First-principles data

- ordered InP0.5As0.5 (No. 123): PET-OMAD-S (machine-learned potential) Hill shear modulus 31.52 GPa, Hill-averaged Young's modulus 82.06 GPa, single-crystal elastic constant C11 109.2 GPa, single-crystal elastic constant C12 72.84 GPa, single-crystal elastic constant C13 25.10 GPa, single-crystal elastic constant C33 156.7 GPa
- Sn3InPt2Sr2 (No. 8): PET-MAD-S 1.6 (machine-learned potential) Hill shear modulus 25.00 GPa, Hill-averaged Young's modulus 65.24 GPa, Poisson's ratio from the Hill-averaged bulk and shear moduli 0.305, isotropic aggregate V_P 3.224 km s⁻¹, transverse acoustic velocity v_T in polycrystalline form 1.708 km s⁻¹, θ_D^el 194.1 K
- Pt3Co2 (No. 139): MACE-MPA-0 (machine-learned potential) Hill shear modulus 103.9 GPa, Hill-averaged Young's modulus 273.3 GPa, single-crystal elastic constant C11 428.8 GPa, single-crystal elastic constant C12 130.3 GPa, single-crystal elastic constant C13 190.4 GPa, single-crystal elastic constant C33 341.9 GPa
- CoSrO6At (No. 149): DFT-PBEsol Hill shear modulus 46.54 GPa, Hill-averaged Young's modulus 120.8 GPa, single-crystal elastic constant C11 210.0 GPa, single-crystal elastic constant C12 96.33 GPa, single-crystal elastic constant C13 58.05 GPa
- Ga3Al3P5As (No. 1): GFN1-xTB (tight binding) Hill shear modulus 35.77 GPa, Hill-averaged Young's modulus 90.35 GPa, ω_max(Γ) of the simulation cell 394.4 cm-1, excess enthalpy over a mechanical mixture of C2 Ga6P5As and C2 Al6P5As -44.02 meV per atom, Poisson's ratio from the Hill-averaged bulk and shear moduli 0.263, Vickers hardness H_V from an empirical formula 5.402 GPa
- CuCo2Zr3 (No. 123): MACE-MPA-0 (machine-learned potential) Hill shear modulus 27.29 GPa, Hill-averaged Young's modulus 76.07 GPa, single-crystal elastic constant C11 153.3 GPa, single-crystal elastic constant C12 98.73 GPa, single-crystal elastic constant C13 101.6 GPa, single-crystal elastic constant C33 166.7 GPa
- Hf2Ti2Ni4Si3Ge (Cm): SevenNet-l3i5 (machine-learned potential) Hill shear modulus 48.34 GPa, Hill-averaged Young's modulus 131.3 GPa, ω_max(Γ) of the simulation cell 357.9 cm-1, excess enthalpy over a mechanical mixture of R3m HfTiNi2Si2 and R3m HfTiNi2Ge2 8.046 meV per atom, Poisson's ratio from the Hill-averaged bulk and shear moduli 0.358, isotropic aggregate V_P 5.359 km s⁻¹
- Bi2Zn3MgSb2N8 (No. 1): MACE-MPA-0+D3(BJ) (machine-learned potential) (remark: doubtful: it relaxed to a cell whose proportions differ from the given one's by over 8%) Hill shear modulus 36.32 GPa, Hill-averaged Young's modulus 99.33 GPa, ω_max(Γ) of the simulation cell 606.4 cm-1, excess enthalpy over a mechanical mixture of Pmn21 Mg2BiSbN4 and Pmn21 Zn2BiSbN4 0.009 meV per atom, Poisson's ratio from the Hill-averaged bulk and shear moduli 0.368, isotropic aggregate V_P 4.978 km s⁻¹
- CuCaO2 (No. 65): SevenNet-0 (machine-learned potential) Hill shear modulus 58.06 GPa, Hill-averaged Young's modulus 148.9 GPa, single-crystal elastic constant C11 268.3 GPa, single-crystal elastic constant C12 145.2 GPa, single-crystal elastic constant C13 30.11 GPa, single-crystal elastic constant C33 159.9 GPa
- ordered Hf0.5Ti1.5Pd (No. 99): SevenNet-l3i5 (machine-learned potential) Hill shear modulus 31.22 GPa, Hill-averaged Young's modulus 87.32 GPa, single-crystal elastic constant C11 180.2 GPa, single-crystal elastic constant C12 137.9 GPa, single-crystal elastic constant C13 127.5 GPa, single-crystal elastic constant C33 155.9 GPa
- AlAg2La8 (No. 12): PET-OMAD-S (machine-learned potential) Hill shear modulus 9.78 GPa, Hill-averaged Young's modulus 27.05 GPa, Poisson's ratio from the Hill-averaged bulk and shear moduli 0.383, isotropic aggregate V_P 2.727 km s⁻¹, transverse acoustic velocity v_T in polycrystalline form 1.189 km s⁻¹, θ_D^el 129.3 K
- Cu3Ca2O5 (No. 65): MACE-MPA-0 (machine-learned potential) Hill shear modulus 45.63 GPa, Hill-averaged Young's modulus 120.6 GPa, Poisson's ratio from the Hill-averaged bulk and shear moduli 0.321, isotropic aggregate V_P 6.008 km s⁻¹, transverse acoustic velocity v_T in polycrystalline form 3.083 km s⁻¹, θ_D^el 447.4 K